First-principles data

ωB97M-V//ωB97X-D3(BJ) predicts that gaseous BFI (name: fluoroiodoboron) has a B 2s character of the vertically ionized orbital of 30 %, a B 2p character of the vertically ionized orbital of 29 %, an I 5p character of the vertically ionized orbital of 27 %, a F 2p character of the vertically ionized orbital of 7 %, a proportion of the orbital vacated on vertical ionisation lying outside the occupied shells of the free atoms of 8 % and a root-mean-square radius of the orbital emptied on vertical ionisation of 1.8 angstrom. ωB97M-V//ωB97X-D3(BJ) gives gaseous BI (name: boron monoiodide) a B 2s character of the vertically ionized orbital of 45 %, a B 2p character of the vertically ionized orbital of 26 %, an I 5p character of the vertically ionized orbital of 24 %, a proportion of the orbital vacated on vertical ionisation lying outside the occupied shells of the free atoms of 5 % and a root-mean-square radius of the orbital emptied on vertical ionisation of 1.7 angstrom. ωB97M-V//ωB97X-D3(BJ) predicts that gaseous BCl(OH) (name: chloro(hydroxo)boron) has a B 2s character of the vertically ionized orbital of 34 %, a B 2p character of the vertically ionized orbital of 31 %, a Cl 3p character of the vertically ionized orbital of 16 %, an O 2p character of the vertically ionized orbital of 10 %, a proportion of the orbital vacated on vertical ionisation lying outside the occupied shells of the free atoms of 10 % and a root-mean-square radius of the orbital emptied on vertical ionisation of 1.5 angstrom. ωB97M-V//ωB97X-D3(BJ) predicts that gaseous BCl(OH2) (name: aquachloroboron) has a B 2s character of the vertically ionized orbital of 58 %, a B 2p character of the vertically ionized orbital of 21 %, a Cl 3p character of the vertically ionized orbital of 10 %, an O 2p character of the vertically ionized orbital of 6 %, a proportion of the orbital vacated on vertical ionisation lying outside the occupied shells of the free atoms of 4 % and a root-mean-square radius of the orbital emptied on vertical ionisation of 1.5 angstrom. ωB97M-V//ωB97X-D3(BJ) gives gaseous B(OMe)2 (name: dimethoxoboron) a B 2s character of the vertically ionized orbital of 35 %, a B 2p character of the vertically ionized orbital of 32 %, an O 2p character of the vertically ionized orbital of 21 %, a proportion of the orbital vacated on vertical ionisation lying outside the occupied shells of the free atoms of 10 % and a root-mean-square radius of the orbital emptied on vertical ionisation of 1.4 angstrom. ωB97M-V//ωB97X-D3(BJ) gives gaseous BF (name: boron monofluoride) a B 2s character of the vertically ionized orbital of 76 %, a B 2p character of the vertically ionized orbital of 15 %, a F 2p character of the vertically ionized orbital of 4 % and a root-mean-square radius of the orbital emptied on vertical ionisation of 1.2 angstrom. ωB97M-V//ωB97X-D3(BJ) gives gaseous B(OH) (name: hydroxoboron) a B 2s character of the vertically ionized orbital of 69 %, a B 2p character of the vertically ionized orbital of 20 % and a root-mean-square radius of the orbital emptied on vertical ionisation of 1.2 angstrom.